Simulation summary

LaRhGa (C2/m, no. 12)
functional: HSE06
density of states within about 0.2 eV of the Fermi level: 0.497 states/eV per atom

NbAu (Cmme)
functional: mBEEF
density of states within about 0.2 eV of the Fermi level: 0.603 states/eV per atom
mean Fermi velocity: 5.401 10⁵ m/s

TiTaW2 (Pmmm, no. 47)
functional: HSE06
density of states within about 0.2 eV of the Fermi level: 0.941 states/eV per atom
mean Fermi velocity: 5.558 10⁵ m/s

HfVInC (P-3m1, no. 164)
functional: r2SCAN
density of states within about 0.2 eV of the Fermi level: 0.534 states/eV per atom